1. InGa2As3 (space group No. 44), (100) surface plane, 8.2 Å thick: PBEsol ionization energy 4.96 eV
2. Sc2Ge2Se5 (space group P-3m1), sheet, 1 layer: rVV10 ionization energy 6.08 eV
3. NiTiCl6 (space group No. 146), nanosheet, 2-layer: LDA ionization energy 6.98 eV
4. ordered Sn0.5Ge0.5Se (space group No. 26), nanosheet, 3-layer: LDA (remark: doubtful) ionization energy 5.02 eV